Simulation summary

Compound, Symmetry, Theory, Result
Ba5Mg4In4, I4/m, r2SCAN, magnetic moment on the indium atom 0.08 Bohr magnetons
ScNiRuP2, I-4m2, r2SCAN, magnetic moment on the nickel atom 0.11 Bohr magnetons; magnetic moment on the ruthenium atom 0.07 Bohr magnetons
Yb5Re2O12, C2/m, r2SCAN, magnetic moment on the rhenium atom -0.05 Bohr magnetons
TaFeRh6, P4/mmm, r2SCAN, magnetic moment on the tantalum atom -0.05 Bohr magnetons; magnetic moment on the iron atom 3.42 Bohr magnetons
Nb2CrFe3, P63/mmc, r2SCAN, magnetic moment on the chromium atom 1.37 Bohr magnetons
LaYBi, Cmcm, r²SCAN+rVV10, magnetic moment on the lanthanum atom 0.16 Bohr magnetons; magnetic moment on the yttrium atom 0.32 Bohr magnetons
Ni3RhPt4, I4/mmm, r2SCAN, magnetic moment on the rhodium atom 0.69 Bohr magnetons; magnetic moment on the platinum atom 0.37 Bohr magnetons
La2MgN, R3m, r²SCAN+rVV10, magnetic moment on the magnesium atom 0.05 Bohr magnetons
KCaTiCl6, C2/c, r²SCAN+U+rVV10, magnetic moment on the titanium atom 0.84 Bohr magnetons
Mn2CrGe, F-43m, r2SCAN, magnetic moment on the chromium atom 3.34 Bohr magnetons; magnetic moment on the germanium atom -0.11 Bohr magnetons
La2Mg4CoPt, Amm2, r2SCAN, magnetic moment on the cobalt atom 1.64 Bohr magnetons
TiFeSi, Pnma, r2SCAN, magnetic moment on the titanium atom -0.11 Bohr magnetons; magnetic moment on the iron atom 2.21 Bohr magnetons
Na2PbNpCl8, P2/m, r²SCAN+U, magnetic moment on the neptunium atom 2.88 Bohr magnetons
VNi12Sb3, P4/mmm, r2SCAN, magnetic moment on the vanadium atom 0.21 Bohr magnetons
V2P5O16, P2/c, r²SCAN+U, magnetic moment on the vanadium atom 1.20 Bohr magnetons
Mn2PdTe4, Fd-3m, r²SCAN+rVV10, magnetic moment on the manganese atom 3.78 Bohr magnetons; magnetic moment on the palladium atom -0.29 Bohr magnetons; magnetic moment on the tellurium atom -0.15 Bohr magnetons
NH4GdP4O12, C2/c, r2SCAN, magnetic moment on the gadolinium atom 6.89 Bohr magnetons
MgPtTaO6, P42nm, r2SCAN, magnetic moment on the platinum atom 0.29 Bohr magnetons
Ni7Ir, Fm-3m, r2SCAN, magnetic moment on the iridium atom 0.62 Bohr magnetons
SrOs2O8, C2/m, r²SCAN+rVV10, magnetic moment on the osmium atom 0.33 Bohr magnetons
NiAmAtO6, P312, r²SCAN+U, magnetic moment on the nickel atom 1.61 Bohr magnetons; magnetic moment on the americium atom 4.36 Bohr magnetons; magnetic moment on the oxygen atom -0.10 Bohr magnetons
Fr2RbZnF6, Fm-3m, r2SCAN, magnetic moment on the zinc atom 0.27 Bohr magnetons; magnetic moment on the fluorine atom 0.12 Bohr magnetons
Ra3EuTa2O9, P-3m1, r2SCAN, magnetic moment on the europium atom 6.52 Bohr magnetons; magnetic moment on the tantalum atom 0.04 Bohr magnetons
Na2CrPN4, I-4, r2SCAN, magnetic moment on the chromium atom 0.89 Bohr magnetons; magnetic moment on the nitrogen atom -0.03 Bohr magnetons